First-principles data

rutile-structured TiO2 with Ti-site co-substitution of 1 Er and 1 Ta per 16-f.u. supercell, lowest in energy of the arrangements tried, relaxed to σij = 0, Cm space group | r2SCAN+rVV10 (remark: not checked against measurements; the rutile cell can't hold a distortion that may lower it) | effective coordination number of Er 6 | largest displacement of Er from its ideal site 0.11 Å | mean bond length of Ta 1.979 Å | shortest bond of Ta 1.944 Å | effective coordination number of Ta 6 | largest displacement of Ta from its ideal site 0.02 Å